* Ba<sub>2</sub>Ag<sub>5</sub>LaSe<sub>5</sub>S (space group Cm), +0.5% biaxial strain in the (010) plane: r2SCAN longest Ba bond length in the first coordination shell 3.367 Å, strain along the (010) plane normal -0.394 %